Within DFT (PBEsol), Hf5AlN8 (space group I-4m2) (far pair) is found to have a shortest distance between the two Al atoms of 6.289 Å.